Simulation summary

r2SCAN meta-GGA run on P vacancy near the Al2O3/In-terminated InP(001) interface, distance into InP from interface 1: 2.0 Å (upper cation-terminated (001) face of InP, Al2O3 overlayer) (remark: one site in one model; includes a wider rearrangement of the stack; the same calculation in HSE06 missed its lab check) finished: thermodynamic charge transition level ε(+1/0) referenced to the InP valence band maximum = 0.88 eV, thermodynamic charge transition level ε(0/-1) referenced to the InP valence band maximum = 0.99 eV